{"formula": "amorphous Sb56Te44", "xc": "r2SCAN with HSE06's shift", "remark": "a learned potential made the glass; this method failed a lab check: Tauc gap, between like materials", "calculated Tauc gap [eV]": 0.487}